{"compound": "OH-terminated amorphous SiO₂ (4.1 OH nm⁻²)", "system": "band of the antisymmetric C-H stretch of CH3 bonded to Si (4 modes per cell) at the reacting site after the step O-H* + SiMe3(OMe) → O-SiMe2(OMe)* + CH4, simulation cell of 1.5 nm²", "method": "rev-vdW-DF2", "remark": "one small patch, and a learned potential made the glass; the product may have lower forms", "average length of the bonds undergoing the stretching vibration [Å]": 1.102}